Computed values

| crystal | symmetry | system | functional | theoretical energy band gap [eV] | observed |
|---|---|---|---|---|---|
| cubic mercuric telluride | F4̄3m, #216 | (110) slab, 4.7 Å thick film | SCAN | 1.26 | bulk HgTe (F-43m): band gap = 0.0 eV (300 K) |